Computed values

With PBEsol, we obtain for an atom of copper replacing aluminum at the coincidence interface joining the (110) face of RuAl to the (0001) face of titanium (one solute atom per 1.26 nm², matched at 10:18 surface cells, rotated by 5.3°, Ti strained by -2.2% and -4.2%) (remark: the same calculation in r2SCAN missed its lab check; an idealized interface, with no sites tried inside the Ti; a lower structure may exist; a lower, rearranged form isn't counted; the conductor would break within itself first) a free-surface minus interface segregation energy per solute atom (Rice-Wang, negative = embrittling), with the solute on the RuAl fracture surface of 0.42 eV.

Calculations on V at the Mo(110)/β-Si₃N₄(0001) coincidence interface (one solute atom per 1.05 nm², matched at 15:2 surface cells, rotated by 19.5°, Si3N4 strained by 3.6% and 1.5%) with r²SCAN (remark: this method missed its lab check; an idealized interface, with no sites tried inside the Si3N4; the fracture surfaces are metastable) yield a change in Griffith work of interfacial separation per solute atom (Rice-Wang, negative if embrittling), solute on the molybdenum fracture surface of 0.22 eV and a ΔW_sep per unit area, solute staying with the Mo slab on separation of 0.03 J/m².